Computed values

When the MoCS(010) surface [Cmc21, #36] (thickness t = 15.1 Å) is calculated with DFT (r2SCAN) (remark: doubtful: it includes the strain energy of another functional's geometry), the surface energy γ is 0.9 J m⁻².

We ran DFT (LDA) on the GaCu2Y3Mg3(10-10) surface [P-62m, #189] (thickness t = 19.3 Å) (remark: doubtful: it includes the strain energy of another functional's geometry) and found that its surface energy γ is 1.3 J m⁻².

We ran DFT (r2SCAN) on the InCuAu3(100) surface [Pmmn, #59] (thickness t = 8.3 Å) and found that its surface energy γ is 0.9 J m⁻².

When the Ru2YGeSi(100) surface [I4mm, #107] (thickness t = 6.2 Å) is calculated with PET-OMat-S (machine-learned potential), the surface energy γ is 2.0 J m⁻².

We ran HISS on the (11-20) surface of Sc3HfSn2C2 [P3m1] (8.3 Å film) (remark: doubtful: it includes the strain energy of another functional's geometry) and found that its surface energy γ is 1.9 J m⁻².

We ran DFT (r2SCAN) on the BaCs2I4(010) surface [C2/m, #12] (thickness t = 7.6 Å) and found that its surface energy γ is 0.2 J m⁻².

We ran DFT-PBEsol on the (100) surface of AgIn5Sb [I4mm] (8.2 Å film) (remark: doubtful: the cells may differ in a second way, such as a distortion that only some of them made, so their differences needn't come from the stated change) and found that its surface energy γ is 0.5 J m⁻².

We ran DFT (r2SCAN) on the FeSrO2Cl(100) surface [C2/m, #12] (thickness t = 9.5 Å) (remark: not the ground state) and found that its surface energy γ is 0.7 J m⁻².